Simulation summary

We ran PBEsol ΔSCF on r²SCAN geometries on an Al atom (bonded to 4 O at 1.75 to 1.82 Å; 3.1 Å into the amorphous Al2O3 from the electrode's outer plane) in a stack of amorphous Al2O3 between Mo(110) electrodes (remark: atoms' shifts narrowly missed their lab check; one small model of the interface; the stack has a lower, rebuilt form; the oxide's binding energies are probably too high) and found that its Al 2p BE (vs. EF, calibrated to one measured line) is 75.29 eV.